First-principles data

We ran rev-vdW-DF2 on a (100) slab of BaMnGe [P4/nmm, no. 129] (9.9 Å slab) (remark: doubtful: this method may have relaxed the cell to another structure than the given one) and found that its electron work function is 2.83 eV.
We ran LDA on Ag substituting for Cd (site 1 of 2) in MgCdZnO3 [Cm] (25% Ag) and found that its net spin magnetic moment per cell is 1 μ_B and its largest single-site spin moment (m_max) is 0.309 μ_B.
We ran PBEsol on a (001) slab of red zinc diphosphide (4.6 Å slab) and found that its conduction band minimum below the vacuum level is 3.56 eV.
We ran PBEsol on a (11-20) slab of ordered Sc0.25In0.25Al0.5N [P3m1, no. 156] (6.6 Å slab) and found that its average distance from each atom to its closest neighbor is 1.915 Å, its film thickness t from the outermost nuclear positions is 5.339 Å and its separation of the closest pair of atoms is 1.796 Å.
When Cu3TaSe3S [R3m, no. 160] is calculated with PBEsol, the orientationally averaged electronic relative permittivity ε_r,∞ is 7.281 and the directionally averaged long-wavelength refractive index is 2.698.
We ran GFN1-xTB (tight binding) on NbWS2Se2 [P-6m2, no. 187] and found that its cell volume per atom is 17.3 Å^3/atom.
We ran PBEsol on the (11-20) surface of InGaPSb [P3m1] (8.4 Å film) and found that its ionization energy is 5.00 eV.
We ran SCAN on a nanosheet of ordered In0.5Ga0.5Se0.5Te0.5 [R3m, no. 160] (number of layers: 2) and found that its calculated band gap is 1.26 eV.
We ran r2SCAN on LaRu3B2 [P6/mmm, no. 191] and found that its C33 is 363.8 GPa, its C44 is 98.40 GPa, its Hill-averaged Poisson ratio is 0.300, its isotropic aggregate V_P is 6.151 km/s, its v_t (polycrystal) is 3.285 km/s and its Debye temperature from elastic constants is 458.1 K.
We ran PBEsol on a (100) slab of CaNi2Si2 [I4/mmm, no. 139] (3.9 Å slab) and found that its surface energy γ is 1.53 J m-2.
When Li_i^× in low quartz (silicon dioxide) (Si-rich environment, 27 atoms per supercell) is calculated with MACE-MPA-0 (machine-learned potential), the E_form is -0.75 eV.
When V_Na^× in NaTiO2 [R3m, no. 160] (28-atom cell, μ_i = μ_i(pure element)) is calculated with r²SCAN+D3(BJ) (remark: doubtful: it includes the strain energy of another functional's geometry), the E_form is 0.28 eV.